Simulation summary

Within PBEsol, tetragonal Ga4Pt3Sr [P4/mmm, no. 123] (remark: without LO-TO splitting) is found to have a highest Γ-point phonon frequency of 200 cm^-1.

Within PBEsol, tetragonal Mo5Nb2Ta [I4/mmm, no. 139] is found to have a compression modulus of 247 GPa.

tetragonal CdHgTe2 [P-4m2, no. 115] (8 GPa) was studied in r2SCAN+D4, where its calculated band-gap energy equals 0.67 eV.

Sc2AlTl [Fm-3m] was studied in HSE06 (remark: without LO-TO splitting), where its highest Γ-point phonon frequency equals 237 cm^-1.

CsRbTe [P4/nmm] was studied in r²SCAN, where its a-axis lattice constant equals 6.186 Å, its cell parameter along the c axis equals 8.767 Å, its crystal density equals 3.425 g/cm^3, its ⟨d_NN⟩ equals 3.769 Å, its shortest bond length from Rb to its first coordination sphere equals 3.722 Å and its longest Rb bond length in the first coordination shell equals 3.722 Å.

monoclinic Br5Cs2Rb2Tl [C2, no. 5] was studied in r²SCAN, where its compression modulus equals 13 GPa.

Within LDA, Ba2LuBiO6 [Fm-3m] is found to have a direction-averaged optical dielectric constant of 5.016, a static refractive index n(0) averaged over directions of 2.240 and a linear birefringence (e-ray index minus o-ray index) of 0.000.

monoclinic silicon monophosphide [C2/m, no. 12] (-1.5% axial strain in the [010] direction) was studied in PET-MAD-S 1.6+D3(BJ) (machine-learned potential), where its energy difference ΔE with respect to the unstrained lattice equals 2.155 meV atom⁻¹ and its uniaxial tensile stress (negative in compression) equals -2.369 GPa.

rhombohedral K3SeTaTe3 [R3m, no. 160] was studied in PBEsol (remark: without LO-TO splitting), where its highest Γ-point phonon frequency equals 278 cm^-1.

Within HSE06+D3(BJ), trigonal S2Se2SnTi [P-3m1, no. 164] (6 GPa) is found to have a volume per atom of 19.1 Å³ per atom.

Within r²SCAN, monoclinic Ga2Na2SSe3 [C2, no. 5] (remark: without LO-TO splitting) is found to have a highest Γ-point phonon frequency of 353 cm^-1.

Within r2SCAN+rVV10, monoclinic AsNiS4 [C2/m, no. 12] is found to have a volume per atom of 18.3 Å³ per atom.